Formula & System & Method & Remark & Result \\
\hline
clean Si(001)-2x1 & reaction PH3(g) → PH2* + H* (dissociative adsorption) at neighbouring atoms of two dimers in one row (bare Si and bare Si), 2.36 nm² cell & r²SCAN+rVV10 & the path was followed in a higher electronic state & d(P-Si) of the new bond, product 2.27 angstrom; d(H-Si) of the new bond, product 1.49 angstrom \\
clean Ge(001)-2x1 & reaction PH3(g) → PH2* + H* (dissociative adsorption; PH2 goes to the Si atom and H to the Ge atom) at the two atoms of one dimer (bare Ge and bare Si), 2.56 nm² cell & r²SCAN+rVV10 & - & d(P-Si) of the new bond, product 2.27 angstrom; d(H-Ge) of the new bond, product 1.54 angstrom \\